First-principles data

DFT-r2SCAN predicts that MgCr4SiB4 in Cmmm has a max. atomic moment of 0.94 μB, a magnetization of 0.00 T, an absolute spin polarisation at the Fermi level of 0.0 % and a lowest energy among non-FM spin configurations, referenced to FM of -28 meV per magnetic atom.
DFT-r2SCAN predicts that LaNiNH in P42/mmc has a max. atomic moment of 0.43 μB, a magnetization of 0.00 T, an absolute spin polarisation at the Fermi level of 0.0 % and a lowest energy among non-FM spin configurations, referenced to FM of -11 meV per magnetic atom.
r2SCAN+U predicts that KCoO2 in P4/nmm, #129 (remark: the magnetic order is undecided) has a max. atomic moment of 2.68 μB and a magnetization of 0.00 T.
DFT-r2SCAN gives Tm2CuNiO6 in R3, #146 (remark: 4f moments left out) a max. atomic moment of 0.75 μB, a magnetization of 0.11 T and an absolute spin polarisation at the Fermi level of 100 %.
DFT-r2SCAN predicts that Cr2N in P-31m has a max. atomic moment of 2.15 μB, a magnetization of 0.00 T, an absolute spin polarisation at the Fermi level of 0.0 % and a lowest energy among non-FM spin configurations, referenced to FM of -169 meV per magnetic atom.
DFT-r2SCAN predicts that Ba2Rh3Pt in R-3m, #166 (remark: the magnetic order is undecided) has a max. atomic moment of 0.20 μB, a magnetization of 0.05 T, an absolute spin polarisation at the Fermi level of 38 % and a lowest energy among non-FM spin configurations, referenced to FM of 1 meV per magnetic atom.
DFT-r2SCAN predicts that BaBi4Sb3 in Pm-3m, #221 (remark: the magnetic order is undecided) has a max. atomic moment of 0.24 μB, a magnetization of 0.04 T, an absolute spin polarisation at the Fermi level of 66 % and a lowest energy among non-FM spin configurations, referenced to FM of 3 meV per magnetic atom.
DFT-r2SCAN gives La2FeN3 in Immm, #71 a max. atomic moment of 2.33 μB, a magnetization of 0.00 T and a lowest energy among non-FM spin configurations, referenced to FM of -150 meV per magnetic atom.
DFT-r2SCAN gives Y2Cu2Cd in P4/mbm, #127 a max. atomic moment of 0.04 μB, a magnetization of 0.04 T, an absolute spin polarisation at the Fermi level of 6 % and a lowest energy among non-FM spin configurations, referenced to FM of 1 meV per magnetic atom.
DFT-r2SCAN gives CrB-type ScGa (remark: the magnetic order is undecided) a max. atomic moment of 0.10 μB, a magnetization of 0.06 T, an absolute spin polarisation at the Fermi level of 24 % and a lowest energy among non-FM spin configurations, referenced to FM of 2 meV per magnetic atom.
DFT-r2SCAN gives Co3Cu2Be3Si in I4mm (remark: the magnetic order is undecided) a max. atomic moment of 0.08 μB, a magnetization of 0.00 T, an absolute spin polarisation at the Fermi level of 13 % and a lowest energy among non-FM spin configurations, referenced to FM of 0.0 meV per magnetic atom.
DFT-r2SCAN gives CsCl-type TaRu (remark: the magnetic order is undecided) a max. atomic moment of 0.51 μB, a magnetization of 0.20 T, an absolute spin polarisation at the Fermi level of 59 % and a lowest energy among non-FM spin configurations, referenced to FM of 4.4 meV per magnetic atom.